Computed values

Ba3P3I2 (Pnma); r²SCAN+rVV10; interband ε_2 at 0.5 eV: 0.00; interband ε_2 at 0.75 eV: 0.02; interband ε_2 at 1 eV: 1.4; interband ε_2 at 1.25 eV: 2.0; interband ε_2 at 1.5 eV: 1.9; interband ε_2 at 2 eV: 0.85
WPt14Cu (P4/mmm); r2SCAN meta-GGA; interband ε_2 at 3 eV: 13; interband ε_2 at 5 eV: 5.7